DFT results

Bi2 Pt1 Sr1 (P4/nmm, #129) was studied in r²SCAN+rVV10, where its formation energy equals -0.62 eV/atom. Within r2SCAN, Ge1 K1 Nd1 S4 (P2₁, #4) is found to have a formation energy of -1.47 eV/atom. Ir1 Ta4 (I4/m, #87) was studied in r2SCAN, where its formation energy equals -0.34 eV/atom. hcp Hf (P63/mmc) was studied in HSE06, where its formation energy equals 0.00 eV/atom.